Calculated properties

- Nb4CoRu3Al2 (C2): optB88-vdW density of states within about 0.4 eV of the Fermi level 0.903 states/eV per atom